DFT results

HISS gives an O interstitial near where Al₂SiO₅ meets the (0001) face of GaN (5.4 Å into the GaN from interface 2, the N face, (000-1), of GaN against Al2SiO5, bonded to 4 Ga at charge +2, bonded to 3 Ga at charge -2) (remark: one site in one model; includes a wider rearrangement of the stack; the defect moves or rebonds away from this site; the same calculation in HSE06 missed its lab check) a thermodynamic charge transition level ε(+2/+1) referenced to the GaN valence band maximum of 1.85 eV and a thermodynamic charge transition level ε(+1/0) referenced to the GaN valence band maximum of 2.03 eV. DFT-r2SCAN predicts that an O vacancy with 2 N in place of 2 O beside it near the interface of SiO2 on the polar faces of GaN (0.7 Å into amorphous SiO₂ from interface 1 (Ga face, (0001), of GaN)) (remark: one site in one model; one charge is only metastable; involves a charge at which two N have bonded as N2 or its anion; the defect moves or rebonds away from this site; includes a wider rearrangement of the stack; the same calculation in HSE06 missed its lab check) has a thermodynamic charge transition level ε(+2/+1) referenced to the GaN valence band maximum of -0.12 eV. DFT-HSE06 predicts that the nitrogen vacancy with an added fluorine atom near the interface of Si₃N₄ deposited on the polar faces of GaN (3.9 Å into the GaN from its (0001) gallium-face interface with Si₃N₄ (interface 1)) (remark: one site in one model; a metastable level; this method missed its lab check) has a thermodynamic charge transition level ε(+2/+1) referenced to the GaN valence band maximum of 2.67 eV and a thermodynamic charge transition level ε(+1/0) referenced to the GaN valence band maximum of 2.39 eV. DFT-HSE06 gives a Ga dangling bond (backed by three N) with Si in place of the Ga near the interface of HfO2 on GaN(0001) (0.7 Å into the GaN from its (0001) gallium-face interface with HfO₂ (interface 1)) (remark: one site in one model; this method missed its lab check) a thermodynamic charge transition level ε(+2/+1) referenced to the GaN valence band maximum of 1.99 eV and a thermodynamic charge transition level ε(+1/0) referenced to the GaN valence band maximum of 2.67 eV.